{"compound": "trigonal Zn₄S₂SeTe", "space_group": "P3m1, #156", "method": "DFT (PBEsol)", "cell length a [Å]": 3.962, "cell parameter along the c axis [Å]": 13.00, "density [g/cm³]": 5.001, "avg. NN distance rNN [Å]": 2.374}
{"compound": "orthorhombic sodium iron manganese oxide (NaFeMnO₄)", "space_group": "Imma, #74", "system": "+1.5% uniaxial strain along [001]", "method": "DFT (PBE)", "cell length a [Å]": 5.910, "unit cell dimension b [Å]": 6.062, "cell parameter along the c axis [Å]": 8.911, "density [g/cm³]": 4.115, "avg. NN distance rNN [Å]": 1.979, "shortest Na–neighbor distance in the first coordination shell [Å]": 2.156}